Simulation summary

We ran optB88-vdW//rev-vdW-DF2 on the reaction Al(acac)I* → Al(acac)* + I* on Al-terminated θ-CuAl2(001) (acac: acetylacetonate) (remark: this method puts whole depositions too far uphill; the surface itself rearranges) and found that its reaction energy (each species adsorbed separately) is 0.65 eV.

When interstitial F next to interstitial F in InGaZnO4 (P2/m) (Ga and Zn ordered in rows, charge -1, spin 1/2, about Cs symmetry, nucleus: In with 6 O at 2.14 to 2.24 Å, 3.12 Å from the atom with the most spin) is calculated with DD-PBE0 on HSE06 geometries (remark: this charge is never the stable one; the isotropic part lacks core polarization), the isotropic ¹¹⁵In hyperfine coupling a is -16.8 MHz and the axial ¹¹⁵In hyperfine coupling b (A∥ = a + 2b) is -0.61 MHz.

When the etch step (*O)Si(CH3)3 + SF4(g) → (*O)SiF(CH3)2 + CH3(SF3)(g) (SF4 replacing CH3) on α-cristobalite SiO<sub>2</sub>(101) surface with 2.4 trimethylsiloxy groups/nm² and 2.4 OH/nm² (surface unit cell of 1.63 nm²) is calculated with ωB97M-V//r²SCAN+rVV10 (remark: not checked against measurements), the adsorption energy before reaction (negative if bound) is -0.32 eV, the reaction energy (from the separated reactants to the separated products) is -1.93 eV, the reaction energy (from the separated reactants to the separated products, at the best site found) is -2.13 eV and the reaction energy (from the separated reactants to the adsorbed products, before desorption) is -2.55 eV.

We ran r²SCAN-D4//PBE0-D3(BJ) on the gas-phase reaction CH4 → CH3 + H and found that its bond dissociation enthalpy at 298 K is 419.3 kJ/mol.